Computed values

TaVSb2O10 [Cm] / DFT-PBEsol (remark: doubtful) / conduction-band effective mass 0.66 mₑ
Mg6Sb3As [Cm, No. 8] / DFT-PBE (remark: doubtful: the gap is so narrow that the bands may be inverted) / conduction-band effective mass 0.20 mₑ
BiSbS2I2 [Pmn2_1, No. 31] / PBE+D3 / conduction-band effective mass 0.33 mₑ
HgInGaTe4 [I-4, No. 82] / DFT-PBEsol / conduction-band effective mass 0.06 mₑ
YScTa2O8 [P2, No. 3] / DFT (LDA) / conduction-band effective mass 2.60 mₑ
LaSiGeTaO8 [I-4m2] / DFT-PBE / conduction-band effective mass 0.61 mₑ
SnPbGeSiO8 [P2, No. 3] / DFT-PBEsol / conduction-band effective mass 0.18 mₑ
1T-SnSSe, 2D sheet, 4 layers / PBE+D3(BJ) / conduction-band effective mass 0.36 mₑ
ZrSn2S6 [C2/m, No. 12] / r2SCAN+D3(BJ) / conduction-band effective mass 0.78 mₑ
zirconium(IV) sulfide, 2D sheet / DFT-PBE / conduction-band effective mass 0.50 mₑ
Sn3SiS8 [C2, No. 5] / DFT-PBEsol / conduction-band effective mass 0.42 mₑ
NaLi3C2O6 [C2/m, No. 12] / DFT-PBE / conduction-band effective mass 0.77 mₑ
Sc2GeSiO7 [Cm, No. 8] / DFT-PBE / conduction-band effective mass 2.38 mₑ
PtS2 [P-3m1], sheet, 2 layers / DFT-PBEsol / conduction-band effective mass 0.38 mₑ
In2AlP2As [P3m1, No. 156] / DFT-PBEsol / conduction-band effective mass 0.07 mₑ
PbGePBr [Pmn21] / rev-vdW-DF2 / conduction-band effective mass 0.33 mₑ
Y4Ga3AlN8 [Pm, No. 6] / DFT-PBE / conduction-band effective mass 0.26 mₑ
InGaSe2 [P6_3mc, No. 186] / PBE+D3(BJ) / conduction-band effective mass 0.08 mₑ
SnPtS4 [C2/m, No. 12] / DFT (LDA) / conduction-band effective mass 0.42 mₑ
RbNaLi2O2 [Pmn2_1, No. 31] / DFT-PBEsol / conduction-band effective mass 0.45 mₑ
MgZnI4 [P2/m, No. 10], 2D sheet, 2 layers / r2SCAN+D3(BJ) / conduction-band effective mass 0.38 mₑ
ZrNCl [R-3m], sheet, 2 layers / optB88-vdW / conduction-band effective mass 0.57 mₑ
silver tetrachloroaluminate [C2/m, No. 12] / PBE+D3 / conduction-band effective mass 0.39 mₑ
WMoO6 [Pmn2_1, No. 31] / DFT (LDA) / conduction-band effective mass 0.79 mₑ